Simulation summary

With r²SCAN on r²SCAN+rVV10 geometries, we obtain for a free-standing (001) film of 2 cation layers cut from non-polar orthorhombic (Pbcn) ZrO2 (indexed on a 5.0 × 5.6 × 5.2 Å cell, bare) (remark: not checked against measurements; the Pbcn crystal isn't quite a minimum; the film left that phase as it relaxed, and what it became depends on the search) a surface excess energy per unit area relative to the parent crystal, averaged over both sides of 1.263 J m-2, an energy above the bulk monoclinic (P21/c) polymorph of 1238.5 meV per cation and an absolute vacuum-level difference between the two surfaces of 0.00 eV.
With LDA on r²SCAN+rVV10 geometries, we obtain for a polar o-phase (Pca21) Hf0.5Zr0.5O2 (011) film with 8 layers of metal ions and vacuum on both sides (polar axis along c, alternating Hf and Zr planes, 2 H2O adsorbed per 37 Å² surface cell on each side) (remark: not checked against measurements; includes the effect of the field from its faces' net charge; it may have no barrier to the lower form; only metastable) a surface excess energy per unit area relative to the parent crystal and gaseous H2O at 0 K, averaged over both sides of 0.233 J m-2 and an energy with respect to the bulk monoclinic (P21/c) phase and isolated H2O at 0 K of 111.5 meV per cation.
Calculations on a polar o-phase (Pca21) HfO2 (011) film with 8 layers of metal ions and vacuum on both sides (polar along c, each face carrying 5 H2O per 37 Å² surface cell) with LDA on r²SCAN+rVV10 geometries (remark: not checked against measurements; includes the effect of the field from its faces' net charge) yield a surface excess energy per unit area relative to the parent crystal and gaseous H2O at 0 K, averaged over both sides of -1.319 J m-2 and an energy with respect to the bulk monoclinic (P21/c) phase and isolated H2O at 0 K of -333.6 meV per cation.